First-principles data

RhIrO4 (Cmmm); r²SCAN; single-crystal elastic constant C44: 106 GPa; single-crystal elastic constant C55: 129 GPa; single-crystal elastic constant C66: 30.2 GPa